DFT results

monoclinic VTaO5 in Cm, +1.5% uniaxial deformation along [100] by DFT (PBEsol) -> hole mass (harmonic mean over directions) 2.229 m_e, energy relative to the unstrained cell 1.760 meV/atom, uniaxial stress, positive in tension 2.982 GPa
monoclinic Zn2Cd2SSe3 in Pm by DFT (r2SCAN) -> hole mass (harmonic mean over directions) 0.350 m_e